{"compound": "polar orthorhombic (Pca21) ZrO2 with Tb on 18.8% of the cation sites and compensating vacancies on 4.69% of the O sites", "system": "stress-free, one quasi-random Zr26Tb6O61 cell, uniform polarization reversal through the tetragonal structure", "method": "r²SCAN+rVV10", "remark": "not checked against measurements; the polar phase is strongly distorted; a more distorted form of the stress-free polar phase is lower; the tetragonal structure is distorted; the reversed state isn't stable", "kinetic barrier to reach the tetragonal polymorph [meV per formula unit]": 2.0}
{"compound": "Pca2₁ HfO2 with Al on 9.38% and V on 9.38% of the cation sites", "system": "stress-free, one quasi-random Hf26Al3V3O64 cell, uniform polarization reversal through the tetragonal structure", "method": "HSE06 on r²SCAN+rVV10 geometries", "remark": "not checked against measurements; the tetragonal structure is distorted; the reversed state isn't stable", "kinetic barrier to reach the tetragonal polymorph [meV per formula unit]": 4.5}